Simulation summary

| compound | system | theory | remark | result |
|---|---|---|---|---|
| amorphous 1:4:1 indium-gallium-zinc oxide | Zn atom (bonded to 4 O at 1.87 to 2.09 Å), quenched, defect-free, sample ID 5 | LAK on r²SCAN geometries | such values missed their lab check; a learned potential made the glass | quadrupole coupling C_Q of ⁶⁷Zn 26.4 MHz |
| am-InGaZnO<sub>4</sub> | Zn atom (bonded to 5 O; 3.68 Å from the defect) at an O vacancy with one H 2.4 Å away (charge -1; as H on metal; the missing O was bonded to 3 In and 1 Ga; the metals nearest to the vacant site are Ga at 1.4 Å, In at 1.9 Å, In at 2.1 Å, In at 2.5 Å and Ga at 3.4 Å) | HSE06 on r²SCAN geometries | such values missed their lab check; a learned potential made the glass; it may ionize in a larger cell; metals trap two of the electrons, and in HSE06 such forms are almost never as stable as charge +1 | quadrupole coupling C_Q of ⁶⁷Zn 28.4 MHz |
| amorphous gallium-zinc oxide (1:2 Ga:Zn) | Zn atom (bonded to 4 O; 3.87 Å from the defect) at interstitial H (charge +1; as a hydroxyl; nearest metals Zn at 2.4 Å, Zn at 2.5 Å, Ga at 2.6 Å, Zn at 2.7 Å and Ga at 3.4 Å) | LAK on r²SCAN geometries | such values missed their lab check; a learned potential made the glass; includes a lasting rearrangement of the glass | quadrupole coupling C_Q of ⁶⁷Zn 32.3 MHz |
| amorphous 5:1:6 indium-gallium-zinc oxide | Zn atom (bonded to 4 O at 1.94 to 2.05 Å) (the higher in coupling of 2 such), quenched, defect-free, sample ID 6 | LAK on r²SCAN geometries | such values missed their lab check; a learned potential made the glass | quadrupole coupling C_Q of ⁶⁷Zn 21.0 MHz |
| amorphous In-Ga-Zn oxide (In:Ga:Zn = 1:1:2) | Zn atom (bonded to 4 O; 3.07 Å from the defect) at interstitial H (charge +1; as a hydroxyl; nearest metals Zn at 2.4 Å, Zn at 2.6 Å, Zn at 2.8 Å, Ga at 2.9 Å and In at 3.0 Å) | HSE06 on r²SCAN geometries | such values missed their lab check; a learned potential made the glass; includes a lasting rearrangement of the glass | quadrupole coupling C_Q of ⁶⁷Zn 20.2 MHz |
| amorphous In-Zn oxide (In:Zn = 1:5) | Zn atom (bonded to 4 O; 2.90 Å from the defect) at interstitial H (charge -1; as a hydroxyl; nearest metals Zn at 2.3 Å, Zn at 2.3 Å, Zn at 2.6 Å, In at 2.6 Å and In at 2.6 Å) | r²SCAN | such values missed their lab check; a learned potential made the glass; metals trap two of the electrons, and in HSE06 such forms are almost never as stable as charge +1 | quadrupole coupling C_Q of ⁶⁷Zn -8.4 MHz; field-gradient asymmetry η 0.71 |
| amorphous indium-zinc oxide (1:2 In:Zn) | Zn atom (bonded to 4 O; 2.93 Å from the defect) at interstitial H (charge +1; as a hydroxyl; nearest metals Zn at 2.4 Å, Zn at 2.4 Å, Zn at 2.5 Å, Zn at 2.6 Å and In at 2.8 Å) | LAK on r²SCAN geometries | such values missed their lab check; a learned potential made the glass | quadrupole coupling C_Q of ⁶⁷Zn -23.8 MHz |
| amorphous gallium-zinc oxide (5:1 Ga:Zn) | Zn atom (bonded to 4 O; 3.50 Å from the defect) at interstitial H (charge -1; as H on metal; nearest metals Ga at 1.5 Å, Ga at 2.7 Å, Ga at 2.8 Å, Ga at 3.2 Å and Zn at 3.4 Å) | r²SCAN | such values missed their lab check; a learned potential made the glass; usually not the lowest form at this charge; the sign means little, as η is near 1 | quadrupole coupling C_Q of ⁶⁷Zn -19.6 MHz; field-gradient asymmetry η 0.92 |
| amorphous 1:3:6 indium-gallium-zinc oxide | Zn atom (neighbours O at 1.98, 2.03, 2.13 and 2.39 Å; H at 1.69 Å; nearest metal Zn at 2.84 Å; 1.69 Å from the defect) at interstitial H (charge -1; as H on metal; nearest metals Zn at 1.7 Å, Zn at 1.9 Å, Zn at 2.0 Å, Zn at 3.1 Å and Zn at 3.4 Å) | r²SCAN | such values missed their lab check; a learned potential made the glass; usually not the lowest form at this charge; includes a lasting rearrangement of the glass | quadrupole coupling C_Q of ⁶⁷Zn -19.0 MHz; field-gradient asymmetry η 0.40 |
| amorphous 1:3:2 indium-gallium-zinc oxide | Zn atom (bonded to 4 O at 1.88 to 2.04 Å), quenched, defect-free, sample ID 8 | r²SCAN with semicore states | such values missed their lab check; a learned potential made the glass | quadrupole coupling C_Q of ⁶⁷Zn -25.5 MHz |
| amorphous 2:1:3 indium-gallium-zinc oxide | Zn atom (bonded to 5 O; 3.41 Å from the defect) at an O vacancy (charge +2; the missing O was bonded to 1 In, 1 Ga and 2 Zn; nearest metals Zn at 2.1 Å, Zn at 2.3 Å, In at 2.4 Å, Ga at 2.4 Å and Zn at 3.3 Å) | LAK on r²SCAN geometries | such values missed their lab check; a learned potential made the glass | quadrupole coupling C_Q of ⁶⁷Zn 26.3 MHz |
| amorphous 2:1:2 indium-gallium-zinc oxide | Zn atom (bonded to 4 O; 3.78 Å from the defect) at an O vacancy holding one H (charge -1; as H on metal; the missing O was bonded to 2 In and 1 Ga; nearest metals Ga at 1.6 Å, In at 1.6 Å, In at 2.8 Å, Ga at 3.2 Å and Zn at 3.5 Å) | r²SCAN | such values missed their lab check; a learned potential made the glass; it may ionize in a larger cell; metals trap two of the electrons, and in HSE06 such forms are almost never as stable as charge +1 | quadrupole coupling C_Q of ⁶⁷Zn -19.4 MHz; field-gradient asymmetry η 0.84 |
| amorphous indium-zinc oxide (1:3 In:Zn) | Zn atom (bonded to 4 O; 2.87 Å from the defect) at an O vacancy with one H 3.9 Å away (charge -1; as H on metal; the missing O was bonded to 1 In and 3 Zn; the metals nearest to the vacant site are Zn at 1.5 Å, Zn at 1.7 Å, Zn at 1.8 Å, Zn at 2.6 Å and Zn at 2.9 Å) | HSE06 on r²SCAN geometries | such values missed their lab check; a learned potential made the glass; metals trap two of the electrons, and in HSE06 such forms are almost never as stable as charge +1 | quadrupole coupling C_Q of ⁶⁷Zn -21.4 MHz |
| amorphous 3:2:1 indium-gallium-zinc oxide | Zn atom (bonded to 4 O; 3.68 Å from the defect) at an O vacancy (charge +2; the missing O was bonded to 1 In, 1 Ga and 1 Zn; nearest metals In at 2.2 Å, Ga at 2.5 Å, Zn at 2.7 Å, Zn at 2.7 Å and In at 3.5 Å) | LAK on r²SCAN geometries | such values missed their lab check; a learned potential made the glass; the sign means little, as η is near 1 | quadrupole coupling C_Q of ⁶⁷Zn -20.4 MHz |
| amorphous In-Zn oxide (In:Zn = 1:1) | Zn atom (neighbours O at 1.95, 1.98, 2.00 and 2.07 Å; nearest metal Zn at 2.68 Å; 2.52 Å from the defect) at interstitial H (charge +1; as a hydroxyl; nearest metals Zn at 2.5 Å, Zn at 2.6 Å, Zn at 2.6 Å, In at 2.6 Å and In at 2.8 Å) | HSE06 on r²SCAN geometries | such values missed their lab check; a learned potential made the glass | quadrupole coupling C_Q of ⁶⁷Zn 25.7 MHz; field-gradient asymmetry η 0.84 |
| amorphous gallium-zinc oxide (1:5 Ga:Zn) | Zn atom (bonded to 5 O at 1.99 to 2.14 Å), quenched, defect-free, sample ID 5 | LAK on r²SCAN geometries | such values missed their lab check; a learned potential made the glass | quadrupole coupling C_Q of ⁶⁷Zn 19.6 MHz |